Simulation summary

compound & space group & theory & formation enthalpy at 298 K including harmonic vibrational contributions [eV/atom] \\
\hline
Co$_2$Al$_9$ & P2$_1$/c & RPBE//rev-vdW-DF2 & -0.308 \\